Calculated properties

formula  space group  theory  remark  mixing energy relative to Ru and Ir in the P63/mmc structure [meV/atom]
orthorhombic IrRu$_{3}$ intermetallic  No. 44  r²SCAN+SOC  doubtful: it includes the strain energy of another functional's geometry  -71.18